Simulation summary

With HSE06 hybrid DFT, we obtain for Sc3Ni7B2 [C2/m] a density of states within about 0.4 eV of the Fermi energy of 0.400 states/eV per atom.

With r²SCAN+SOC, we obtain for Hf at the Ti position in Ti$_{3}$Si [Pm$\bar{3}$n, no. 223] (1 of 24 replaced) a ΔE$_{sub}$ of 0.38 eV.

With HISS, we obtain for a (100) slab of Sn$_{6}$AgAu$_{2}$Pd$_{3}$ [C2/m, no. 12] (d$_{slab}$ = 13.2 Å) (remark: doubtful) a density of states within about 0.2 eV of the Fermi energy of 0.285 states/eV per atom.

Calculations on a (10$\bar{1}$0) slab of TiHfSi [P$\bar{6}$2m, no. 189] (d$_{slab}$ = 18.0 Å) with OFR2 yield an electron work function of 3.81 eV.

With r2SCAN meta-GGA, we obtain for a (11$\bar{2}$0) slab of Zn$_{6}$CuPtBa$_{2}$ [R$\bar{3}$m, no. 166] (d$_{slab}$ = 9.9 Å) a density of states within about 0.2 eV of the Fermi energy of 0.460 states/eV per atom.

Calculations on a (100) slab of In$_{2}$PtRhBa [P4/nmm, no. 129] (d$_{slab}$ = 4.6 Å) with HISS+SOC yield an electron work function of 3.26 eV.

Calculations on CuMg$_{2}$F$_{8}$ [C2/m, no. 12] with r²SCAN0 yield a maximum local spin moment of 0.880 μ_B and a median optical transition energy E$_{med}$ of 3.827 eV.

With r2SCAN meta-GGA, we obtain for the (100) surface of HfVO4 [C2/m] (12.1 Å film) a magnetic moment per atom of 0.17 μB/atom.